{"formula": "Cu₂AlBSe₄", "sg": "I-4", "xc": "DD-RSH-CAM with spin-orbit coupling", "calculated excess of the least direct gap over the band gap by DD-RSH-CAM [eV]": 0.00}
{"formula": "Sr(N₃)₂ (strontium azide)", "sg": "Fddd", "xc": "DD-RSH-CAM with spin-orbit coupling", "calculated excess of the least direct gap over the band gap by DD-RSH-CAM [eV]": 0.04}
{"formula": "Tl8S3Cl2", "sg": "C2/m", "xc": "DD-RSH-CAM with spin-orbit coupling", "calculated excess of the least direct gap over the band gap by DD-RSH-CAM [eV]": 0.04}
{"formula": "LiSiB", "sg": "F-43m", "xc": "DD-RSH-CAM", "calculated excess of the least direct gap over the band gap by DD-RSH-CAM [eV]": 2.48}
{"formula": "LiNbO3-type magnesium titanate", "xc": "DD-RSH-CAM", "calculated excess of the least direct gap over the band gap by DD-RSH-CAM [eV]": 0.21}
{"formula": "SrAg₂GeS₄", "sg": "I222", "xc": "DD-RSH-CAM with spin-orbit coupling", "calculated excess of the least direct gap over the band gap by DD-RSH-CAM [eV]": 0.30}
{"formula": "AsTeSe₂", "sg": "P1", "xc": "DD-RSH-CAM with spin-orbit coupling", "calculated excess of the least direct gap over the band gap by DD-RSH-CAM [eV]": 0.04}
{"formula": "hexagonal barium titanate", "xc": "DD-RSH-CAM with spin-orbit coupling", "calculated excess of the least direct gap over the band gap by DD-RSH-CAM [eV]": 0.00}
{"formula": "Ga₂Te₃ (gallium(III) telluride)", "sg": "Cc", "xc": "DD-RSH-CAM with spin-orbit coupling", "calculated excess of the least direct gap over the band gap by DD-RSH-CAM [eV]": 0.18}
{"formula": "ordered Mg₀.₅Zn₀.₅S", "sg": "P-4m2", "xc": "DD-RSH-CAM with spin-orbit coupling", "calculated excess of the least direct gap over the band gap by DD-RSH-CAM [eV]": 0.00}
{"formula": "TiS₂ (titanium disulfide)", "sg": "P-3m1", "xc": "DD-RSH-CAM", "calculated excess of the least direct gap over the band gap by DD-RSH-CAM [eV]": 0.57}
{"formula": "AgInGeSe₄", "sg": "I-4", "xc": "DD-RSH-CAM with spin-orbit coupling", "calculated excess of the least direct gap over the band gap by DD-RSH-CAM [eV]": 0.00}
{"formula": "Cd₄TeSeS₂", "sg": "I-42m", "xc": "DD-RSH-CAM with spin-orbit coupling", "calculated excess of the least direct gap over the band gap by DD-RSH-CAM [eV]": 0.00}
{"formula": "Mg₂CdTe₃", "sg": "Cc", "xc": "DD-RSH-CAM with spin-orbit coupling", "calculated excess of the least direct gap over the band gap by DD-RSH-CAM [eV]": 0.00}
{"formula": "chalcopyrite copper gallium telluride", "xc": "DD-RSH-CAM with spin-orbit coupling", "calculated excess of the least direct gap over the band gap by DD-RSH-CAM [eV]": 0.00}
{"formula": "BaCaO2", "sg": "Pnma", "xc": "DD-RSH-CAM with spin-orbit coupling", "calculated excess of the least direct gap over the band gap by DD-RSH-CAM [eV]": 0.00}